[r2SCAN] orthorhombic SrCa3Pt (001) [No. 57]: vacuum work function = 2.59 eV
[r2SCAN] rhombohedral Ti4CN3 [No. 166]: elastic shear modulus = 205 GPa, elastic modulus (E) = 498 GPa
[r2SCAN] trigonal Fe5Ge [No. 164], S interstitial (S_{i}): binding energy Eb of one inserted S atom = -2.48 eV, relaxation volume Ω_rel of an interstitial sulfur atom = 18.6 Å3, change in the cell's net magnetic moment due to a single sulfur interstitial = -0.23 μB
[r2SCAN] orthorhombic Fe3Ga2Si4 [No. 63]: net spin moment = 0.00 Bohr magnetons per atom
[r2SCAN] Zr3AlN [Cmcm], neutral N vacancy, N-rich: E_f = 4.86 eV
[G₀W₀@r²SCAN, with the vacuum from r²SCAN] zircon-type scandium arsenate (100) [No. 141]: depth of the G0W0 conduction band minimum below the vacuum level at the most stable surface = 2.90 eV, ionisation energy of the most stable surface (G₀W₀) = 9.78 eV
[r2SCAN] tetragonal La2Mn3CuGe4 [No. 115]: heat of formation = -0.62 eV atom⁻¹
[r2SCAN] orthorhombic Ta5Au [No. 65], isolated Co solute atom: dilute heat of solution of Co = -0.35 eV, heat of solution of cobalt at its solubility limit = 0.15 eV, misfit volume of Co = -4.9 Å3
[HSE06] monoclinic ZrSi2O6 [No. 15]: calculated band gap = 6.79 eV
[PBEsol] cubic W3Mo [No. 225]: V/N = 15.6 Å^3/atom
[PBEsol] Heusler Ni2TiGa: elastic shear modulus = 54 GPa, elastic modulus (E) = 149 GPa
[DD-r²SCANH with spin-orbit coupling] ceria (CeO2) [No. 225]: offset of the lowest direct gap above the band gap computed with DD-r²SCANH = 0.13 eV